First-principles data

Within r2SCAN, Zr3Ga3Al2 (space group Pmmm) (+1.5% biaxial strain in the (100) plane, other dimensions held) is found to have an average nearest-neighbor distance of 2.857 Å, a distance from gallium to the closest atom in its first coordination shell of 2.796 Å and a largest Ga–ligand distance in the first coordination shell of 3.222 Å.
trigonal Cd₂SnSTe₂ (space group P-3m1, #164) (using the SnGe₂STe₂ cell parameters) was studied in r2SCAN, where its average nearest-neighbor distance equals 2.915 Å and its mean Cd-site bond distance (CN = 6) equals 2.903 Å.
A sheet of WSeTe was studied in r2SCAN, where its average nearest-neighbor distance equals 2.607 Å, its z_max − z_min of the atomic positions equals 3.461 Å, its lattice parameter a equals 3.436 Å and its mean W-site bond distance (CN = 6) equals 2.634 Å.
Within r2SCAN, cubic Ru₇Ir (space group Fm-3m, #225) ([110]–[001] shear strain: +1.5%) is found to have an average nearest-neighbor distance of 2.671 Å, a distance from iridium to the closest atom in its first coordination shell of 2.671 Å and a largest Ir–ligand distance in the first coordination shell of 2.699 Å.
tetragonal VHfO₄ (space group I-4m2, #119) (using the HfSnO₄ cell parameters) was studied in r2SCAN, where its average nearest-neighbor distance equals 2.032 Å and its mean V-site bond distance (CN = 6) equals 2.027 Å.
Rb2VBr5 (space group I4mm) (-2.4% uniaxial strain along [001], other dimensions held) was studied in r2SCAN, where its average nearest-neighbor distance equals 2.745 Å, its distance from vanadium to the closest atom in its first coordination shell equals 2.339 Å and its largest V–ligand distance in the first coordination shell equals 2.516 Å.
Within HSE06+D3, rhombohedral Bi₂Se₃ (+3% uniaxial deformation along [1-100], cell otherwise fixed) is found to have an average nearest-neighbor distance of 2.893 Å, a distance from bismuth to the closest atom in its first coordination shell of 2.845 Å and a largest Bi–ligand distance in the first coordination shell of 3.092 Å.
Within r2SCAN, monoclinic Al₂Pt₃Cu₃Ni₂ (space group Pm, #6) (using the Ni₂Cu₃Ag₃Al₂ cell parameters) is found to have an average nearest-neighbor distance of 2.582 Å.
Within PBEsol, fergusonite LuNbO4 (space group C2/c) (+4.5% biaxial strain in the (001) plane, other dimensions held) is found to have an average nearest-neighbor distance of 1.950 Å, a distance from lutetium to the closest atom in its first coordination shell of 2.323 Å and a largest Lu–ligand distance in the first coordination shell of 2.437 Å.
orthorhombic Al₃Ru₄Nb (space group Cmmm, #65) (+1.6% biaxial strain in (100), no Poisson relaxation) was studied in r2SCAN, where its average nearest-neighbor distance equals 2.639 Å, its distance from niobium to the closest atom in its first coordination shell equals 2.685 Å and its largest Nb–ligand distance in the first coordination shell equals 3.109 Å.
tetragonal CdCu₂GeTe₄ (space group I-42m, #121) ([110]–[001] shear strain: +1.5%) was studied in r2SCAN, where its average nearest-neighbor distance equals 2.611 Å, its distance from cadmium to the closest atom in its first coordination shell equals 2.838 Å and its largest Cd–ligand distance in the first coordination shell equals 2.844 Å.
monoclinic SnNi₂Sr₂Si₃ (space group Cm, #8) (+1.5% uniaxial deformation along [100], cell otherwise fixed) was studied in r2SCAN, where its average nearest-neighbor distance equals 2.577 Å, its distance from strontium to the closest atom in its first coordination shell equals 3.159 Å and its largest Sr–ligand distance in the first coordination shell equals 3.674 Å.
Within r2SCAN, orthorhombic Cd₄HgS₃Se₂ (space group Imm2, #44) (using the HgZn₄S₃Se₂ cell parameters) is found to have an average nearest-neighbor distance of 2.416 Å and a mean Cd-site bond distance (CN = 4) of 2.432 Å.
Within PBEsol, tetragonal Ni₅Fe₂Nb (space group I4/mmm, #139) (using the CrFe₂Ni₅ cell parameters) is found to have an average nearest-neighbor distance of 2.462 Å and a mean Nb-site bond distance (CN = 12) of 2.477 Å.
tetragonal CuAuPt₄Co₂ (space group P4mm, #99) (+3% biaxial strain in (110), no Poisson relaxation) was studied in PBEsol, where its average nearest-neighbor distance equals 2.644 Å, its distance from gold to the closest atom in its first coordination shell equals 2.758 Å and its largest Au–ligand distance in the first coordination shell equals 2.996 Å.
tetragonal TaP (space group I4₁md, #109) (+2% uniaxial deformation along [001], cell otherwise fixed) was studied in r2SCAN, where its average nearest-neighbor distance equals 2.545 Å, its distance from tantalum to the closest atom in its first coordination shell equals 2.545 Å and its largest Ta–ligand distance in the first coordination shell equals 2.547 Å.
tetragonal V₃As₂ (space group P4/m, #83) (-4.5% biaxial strain in (110), no Poisson relaxation) was studied in PBEsol, where its average nearest-neighbor distance equals 2.379 Å, its distance from arsenic to the closest atom in its first coordination shell equals 2.324 Å and its largest As–ligand distance in the first coordination shell equals 2.651 Å.
Within r2SCAN, trigonal TaMoTiC₃ (space group P3m1, #156) (-3% uniaxial deformation along [0001], cell otherwise fixed) is found to have an average nearest-neighbor distance of 2.164 Å, a distance from molybdenum to the closest atom in its first coordination shell of 2.167 Å and a largest Mo–ligand distance in the first coordination shell of 2.178 Å.
orthorhombic Y₃Ge₇ (space group Cmmm, #65) (+3.6% biaxial strain in (001), no Poisson relaxation) was studied in r2SCAN, where its average nearest-neighbor distance equals 2.895 Å, its distance from germanium to the closest atom in its first coordination shell equals 2.609 Å and its largest Ge–ligand distance in the first coordination shell equals 3.160 Å.
hexagonal MoTiN₂ (space group P6₃/mmc, #194) ([1-100]–[0001] shear strain: +1.5%) was studied in r2SCAN, where its average nearest-neighbor distance equals 2.144 Å, its distance from nitrogen to the closest atom in its first coordination shell equals 2.139 Å and its largest N–ligand distance in the first coordination shell equals 2.184 Å.
Ga3AlTeSe3 (space group P3m1) (+1.5% biaxial strain in the (0001) plane, other dimensions held) was studied in HSE06+D3, where its average nearest-neighbor distance equals 2.501 Å, its distance from aluminum to the closest atom in its first coordination shell equals 2.486 Å and its largest Al–ligand distance in the first coordination shell equals 2.617 Å.
Within HSE06, tetragonal HgCdMg₂Te₄ (space group I-4, #82) (+3% biaxial strain in (001), no Poisson relaxation) is found to have an average nearest-neighbor distance of 2.865 Å, a distance from magnesium to the closest atom in its first coordination shell of 2.853 Å and a largest Mg–ligand distance in the first coordination shell of 2.855 Å.
Within HSE06, Ag4SnSiS2Te4 (space group Cm) (+3.6% uniaxial strain along [010], other dimensions held) is found to have an average nearest-neighbor distance of 2.522 Å, a distance from silicon to the closest atom in its first coordination shell of 2.191 Å and a largest Si–ligand distance in the first coordination shell of 2.497 Å.
B1 YAs (using the NpAs cell parameters) was studied in PBEsol, where its average nearest-neighbor distance equals 2.853 Å and its mean Y-site bond distance (CN = 6) equals 2.853 Å.